First-principles data

r²SCAN+rVV10 gives an individual C atom on the (111) surface of Au a distance to the nearest Au atom (at the easiest hop's saddle) of 1.94 Å, a height above the clean surface's outermost atom (at the easiest hop's saddle) of 0.86 Å, a Bader charge (at the easiest hop's saddle) of -0.33 e and a magnitude of its Hirshfeld spin moment (at the easiest hop's saddle) of 0.00 μB.